Calculated properties

[HSE06 with r²SCAN's spin-orbit shift] monolayer BiBrTe stacked on monolayer HfNBr: calculated lower sheet's gap = 2.97 eV, calculated upper sheet's gap = 1.41 eV
[HSE06 with r²SCAN's spin-orbit shift] ZrSSe on PtS2: calculated lower sheet's gap = 2.62 eV, calculated upper sheet's gap = 1.38 eV
[HSE06 with r²SCAN's spin-orbit shift] monolayer In2Se3-up stacked on monolayer HfSeS: calculated lower sheet's gap = 1.41 eV, calculated upper sheet's gap = 1.50 eV
[HSE06 with r²SCAN's spin-orbit shift] monolayer PtSe2 stacked on monolayer MoSSe: calculated lower sheet's gap = 1.94 eV, calculated upper sheet's gap = 1.74 eV
[HSE06 with r²SCAN's spin-orbit shift] monolayer WSTe stacked on monolayer ZrS2 (remark: unreliable, as it has next to no gap): calculated lower sheet's gap = 1.98 eV, calculated upper sheet's gap = 1.65 eV
[HSE06 with r²SCAN's spin-orbit shift] monolayer PtTe2 stacked on monolayer Mo0.5W0.5Se2: calculated lower sheet's gap = 1.76 eV, calculated upper sheet's gap = 0.646 eV
[HSE06 with r²SCAN's spin-orbit shift] monolayer HfSe2 stacked on monolayer Mo0.5W0.5Te2: calculated lower sheet's gap = 1.29 eV, calculated upper sheet's gap = 1.13 eV
[HSE06 with r²SCAN's spin-orbit shift] monolayer MoO3 stacked on monolayer GaSe (remark: unreliable, as it has next to no gap): calculated lower sheet's gap = 2.98 eV, calculated upper sheet's gap = 3.04 eV